Calculations on HfPdGe (space group P-62m, #189) with r²SCAN yield a formation enthalpy of -0.82 eV per atom.
Calculations on Mn2OCl2 (space group I4/mmm, #139) with r2SCAN+U yield a formation enthalpy of -1.65 eV per atom.
With r²SCAN, we obtain for cubic dicalcium stannide (space group Fm-3m, #225) a formation enthalpy of -0.76 eV per atom.
With r2SCAN+rVV10, we obtain for Na2HgO2 (space group I4/mmm) a formation enthalpy of -1.23 eV per atom.
In experiments on As2O3 (phase not stated), the formation enthalpy is -639.73 kJ/mol (298 K). Calculations on arsenic trioxide (As2O3) (space group Ima2, #46) with PBE yield a formation enthalpy of -0.94 eV per atom.
With r²SCAN, we obtain for RhIrB (space group Pnma) a formation enthalpy of -0.18 eV per atom.
Calculations on KPbF3 (space group P2_13, #198) with r²SCAN yield a formation enthalpy of -2.67 eV per atom.
Calculations on RbCu3O4 (space group Cmmm, #65) with r2SCAN+rVV10 yield a formation enthalpy of -0.91 eV per atom.
Calculations on BiNp2O2 (space group I4/mmm, #139) with PBE yield a formation enthalpy of -2.00 eV per atom.
With r²SCAN, we obtain for CsZr2XeS4 (space group P2/m) a formation enthalpy of -1.57 eV per atom.
Calculations on Li2NiMn2O5 (space group Immm) with r2SCAN+U yield a formation enthalpy of -1.89 eV per atom.
Calculations on K2AuSb (space group Cmcm, #63) with r²SCAN yield a formation enthalpy of -0.62 eV per atom.